formula, space group, case, functional, density of states within about 0.2 eV of the Fermi energy [states/eV per atom]
rhombohedral B2InN5Sc2, "R3m, #160", at 1.5 GPa, r2SCAN, 0.384